{"compound": "NaKRbAs", "space_group": "P63mc, No. 186", "method": "DFT (r2SCAN)", "average volume per atom [Å3/atom]": 34.1}
{"compound": "NiFe2B", "space_group": "I-4, No. 82", "system": "uniaxial [001] strain of +1%, laterally clamped", "method": "PET-OMat-S (machine-learned potential)", "strain energy [meV atom⁻¹]": 0.984, "σ_uniaxial (tensile > 0) [GPa]": 3.271}
{"compound": "ZrBa2GeO6", "space_group": "P4/mmm, No. 123", "system": "P4/mmm-ordered, unlike-pair fraction 33%", "method": "hybrid DFT (HSE06)", "energy relative to the Fm-3m ordering [meV atom⁻¹]": 50.78}
{"compound": "delafossite silver indium oxide", "space_group": "R-3m, No. 166", "method": "GAM", "CBM effective mass [m_e]": 0.24}